Calculated properties

| Crystal | Symmetry | Functional | Density [g/cm³] | Energy above competing phases [meV/atom] |
|---|---|---|---|---|
| La4Ge4O5N6 | P213 | DFT (PBEsol) | 5.81 | 94 |